Calculated properties

formula	symmetry	case	method	remark	result
In2LuAlSe5S	P1	-	PBEsol	doubtful	ε(0) 22
SrAu2Zn2	I4/mmm	-	HSE06	doubtful: it includes the strain energy of another functional's geometry	heat of formation -0.5 eV/atom
RbH2SeI	Pmma	-	PBEsol	-	Debye temperature derived from elastic moduli 106.2 K
Nb4C3N	Fmm2	-	rev-vdW-DF2	doubtful: it includes the strain energy of another functional's geometry	NbN–NbC mixing energy (P-6m2 endmembers as reference) -19.98 meV per atom
MgZn2P2	P-3m1	-	PBEsol	-	lowest optical phonon frequency at Γ (imaginary shown as negative) 97.20 cm-1; direction-averaged lattice contribution to the thermal conductivity at 300 K 3.928 W m-1 K-1; phonon thermal conductivity perpendicular to the c-axis at 300 K 4.338 W m-1 K-1; κph ∥ c at 300 K 3.107 W m-1 K-1; isotopically pure lattice thermal conductivity κ_pure at 300 K, averaged over x, y and z 3.983 W m-1 K-1
Cs2O8IBr	I-4m2	-	sX-LDA	-	theoretical bandgap 5.2 eV
ScAlN2	P-4m2	-1% biaxial strain in the (001) plane	r2SCAN	-	average volume per atom 12 Å3/atom
GdIrSi3	I4mm	-	PET-OMat-S (machine-learned potential)	-	lowest optical phonon frequency at Γ (imaginary shown as negative) 96.35 cm-1